Simulation summary

Within r2SCAN meta-GGA, 4H-SiC in P63mc (+0.5% biaxial strain in the (10-10) plane) is found to have a total energy per atom referenced to zero strain of 0.890 meV/atom and an average in-plane stress (σ_xx + σ_yy)/2 (tensile > 0) of 2.843 GPa.